r2SCAN+rVV10 predicts that a substrate-free ultrathin film of anatase-type TiO2 (parent space group I41/amd, (001) orientation, 6 cation layers) (double-sided adsorption, 1 H2O per side per (2×2) cell of 57 Å²) (remark: not checked against measurements) has a mean bond length of O bound to 2 cations (at the surface) of 1.90 Å, a mean Bader charge of O bound to 2 cations (at the surface) of -1.09 e, a mean bond length of O bound to 3 cations (at the surface) of 1.95 Å, a mean Bader charge of O bound to 3 cations (at the surface) of -1.20 e, a mean bond length of OH bound to 1 cation (at the surface) of 1.81 Å and a mean Bader charge of OH bound to 1 cation (at the surface) of -0.54 e.
r2SCAN+rVV10 predicts that a free-standing Hf0.5Zr0.5O2 slab (parent phase: polar orthorhombic Pca21, orientation: (101), cation layers: 12) (polar c axis, alternating Hf/Zr planes, (1×2) surface cell, 1 O²⁻ added to the positive face and as many removed from the negative face per 74 Å²) (remark: not checked against measurements) has a mean bond length of O bound to 2 cations (at the polarization's positive face) of 2.00 Å, a mean Bader charge of O bound to 2 cations (at the polarization's positive face) of -1.26 e, a mean bond length of O bound to 3 cations (at the polarization's positive face) of 2.12 Å and a mean Bader charge of O bound to 3 cations (at the polarization's positive face) of -1.32 e.
r2SCAN+rVV10 predicts that a free-standing HfO2 slab (parent phase: polar orthorhombic Pca21, orientation: (010), cation layers: 6) (polar axis along [001], (1×2) surface cell, no adsorbates) (remark: not checked against measurements) has a mean bond length of O bound to 2 cations (at the surface) of 1.98 Å, a mean Bader charge of O bound to 2 cations (at the surface) of -1.23 e, a mean bond length of O bound to 4 cations (at the surface) of 2.21 Å and a mean Bader charge of O bound to 4 cations (at the surface) of -1.36 e.
r2SCAN+rVV10 predicts that a free-standing ZrO2 slab (parent phase: polar orthorhombic Pca21, orientation: (101), cation layers: 6) (polar axis ∥ c, adsorbate-free) (remark: not checked against measurements; it may have no barrier to the lower form; only metastable) has a mean bond length of O bound to 2 cations (at the polarization's negative face) of 2.00 Å, a mean Bader charge of O bound to 2 cations (at the polarization's negative face) of -1.25 e, a mean bond length of O bound to 3 cations (at the polarization's negative face) of 2.15 Å and a mean Bader charge of O bound to 3 cations (at the polarization's negative face) of -1.31 e.
r2SCAN+rVV10 predicts that a freestanding corundum-type Al2O3 (α phase, R-3c) nanosheet with (11-20) faces and a thickness of 2 cation layers (hkl relative to a 4.8 Å × 4.8 Å × 13.0 Å cell, unpassivated) (remark: not checked against measurements; it may have no barrier to the lower form; only metastable) has a mean bond length of O bound to 2 cations (at the surface) of 1.72 Å, a mean Bader charge of O bound to 2 cations (at the surface) of -1.62 e, a mean bond length of O bound to 3 cations (at the surface) of 1.84 Å, a mean Bader charge of O bound to 3 cations (at the surface) of -1.65 e, a mean bond length of O bound to 4 cations (at the surface) of 1.94 Å and a mean Bader charge of O bound to 4 cations (at the surface) of -1.69 e.